Q: What does LAK on r²SCAN geometries give for an O atom (bonded to 2 In and 2 Zn; 2.44 Å from the defect) at interstitial H (charge -1; as H on metal; nearest metals Zn at 1.7 Å, In at 1.7 Å, Zn at 2.5 Å, In at 3.1 Å and In at 3.3 Å) in amorphous InGaZnO_x (In/Ga/Zn molar ratio 5/1/3) (remark: such values missed their lab check; a learned potential made the glass; usually not the lowest form at this charge)?
A: The ¹⁷O quadrupole coupling constant (C_Q) is 2.46 MHz.